Simulation summary

calcium oxide (CaO) (P6_3/mmc, #194) by DFT (r2SCAN) -> modulus of rigidity (G) 36.1 GPa, modulus of elasticity 96.1 GPa, Poisson coefficient 0.33, density 2.84 g/cc, bulk modulus 93.6 GPa, universal anisotropic index 3.5; vs experimental value: CaO (Fm-3m): Young's modulus = 181 GPa (polycrystal, 273 K), bulk modulus = 112 GPa (300 K, adiabatic); CaO (cubic, Fm-3m): density = 3.4 g/cm³ (293 K); CaO (lime, Fm-3m): shear modulus = 80.59 GPa (298 K), Poisson's ratio = 0.21
BaPd3 (R-3m, #166) by DFT (r2SCAN) -> compression modulus 93 GPa